Computed values

formula & symmetry & system & theory & remark & result \\
\hline
4H-tin(IV) sulfide & - & sheared by +3.6% between the [0001] and [1$\bar{1}$00] axes & rVV10 & - & energy relative to the unstrained cell 0.945 meV/atom; shear stress 0.347 GPa \\
BaAg$_{2}$SiSe$_{4}$ & I$\bar{4}$2m & (001) biaxial strain, ε$_{∥}$ = +1.5%, ε$_{⊥}$ = 0 & DFT-r2SCAN & - & energy relative to the unstrained cell 4.472 meV/atom; mean in-plane stress, positive in tension 1.741 GPa \\
calcium magnesium dioxide (CaMgO$_{2}$) & Pmmn & (001) biaxial strain, ε$_{∥}$ = +2.4%, ε$_{⊥}$ = 0 & PET-MAD-S 1.6 (machine-learned potential) & - & energy relative to the unstrained cell 12.45 meV/atom; mean in-plane stress, positive in tension 6.836 GPa \\
KSrCO$_{3}$F & P$\bar{6}$m2 & ε$_{biax}$ = -1% in the (0001) plane & AM05 & - & energy relative to the unstrained cell 1.477 meV/atom; mean in-plane stress, positive in tension -1.170 GPa \\
wurtzite zinc(II) sulfide & - & +1.5% strain applied along the [1$\bar{1}$00] axis & PET-OMat-S (machine-learned potential) & - & energy relative to the unstrained cell 1.369 meV/atom; uniaxial stress, positive in tension 1.424 GPa \\
Mg$_{2}$HgZn$_{5}$Se$_{8}$ & P3m1 & -1.5% strain applied along the [11$\bar{2}$0] axis & SevenNet-0 (machine-learned potential) & - & energy relative to the unstrained cell 0.884 meV/atom; uniaxial stress, positive in tension -0.752 GPa \\
Ag10InSn & C2/m & +3% biaxial strain in the (001) plane & DFT-HSE06 & doubtful & energy relative to the unstrained cell 4.558 meV/atom \\
PtAg$_{3}$ & Pm$\bar{3}$m & +2% strain applied along the [111] axis & PET-OMAD-S (machine-learned potential) & - & energy relative to the unstrained cell 3.144 meV/atom; uniaxial stress, positive in tension 3.190 GPa \\
ordered Sc$_{0.25}$Al$_{0.75}$N & P3m1 & ε$_{biax}$ = -2% in the (0001) plane & DFT-PBEsol & - & energy relative to the unstrained cell 10.37 meV/atom; mean in-plane stress, positive in tension -7.520 GPa \\
ceria (CeO2) & Fm-3m & -2.4% biaxial strain in the (001) plane, other dimensions held & DFT-PBEsol & - & energy relative to the unstrained cell 24.07 meV/atom; mean in-plane stress, positive in tension -12.52 GPa \\
ordered CdS$_{0.25}$Se$_{0.75}$ & R3m & ε$_{biax}$ = +2% in the (0001) plane & DFT-PBEsol & - & energy relative to the unstrained cell 5.922 meV/atom; mean in-plane stress, positive in tension 1.724 GPa \\
1T-tin(IV) selenide & P$\bar{3}$m1 & +1% strain applied along the [0001] axis & r2SCAN+D3(BJ) & - & energy relative to the unstrained cell 0.142 meV/atom; uniaxial stress, positive in tension 0.248 GPa \\
VPd3 & Pm-3m & +0.75% uniaxial strain along [111] & MEAM (force field) & not the ground state & energy relative to the unstrained cell 0.611 meV/atom; uniaxial stress, positive in tension 1.802 GPa \\
stannite Cu2HgSiTe4 & I-42m & -0.8% uniaxial strain along [100] & DFT-r2SCAN & - & energy relative to the unstrained cell 0.235 meV/atom; uniaxial stress, positive in tension -0.336 GPa \\
ScInAl$_{2}$N$_{4}$ & P$\bar{4}$m2 & ε$_{biax}$ = +1.6% in the (001) plane & PET-OMat-S (machine-learned potential) & - & energy relative to the unstrained cell 3.798 meV/atom; mean in-plane stress, positive in tension 2.976 GPa \\
InGaS$_{2}$Se & Cmc2$_{1}$ & -1.5% strain applied along the [010] axis & r2SCAN+rVV10 & - & energy relative to the unstrained cell 0.607 meV/atom; uniaxial stress, positive in tension -0.575 GPa \\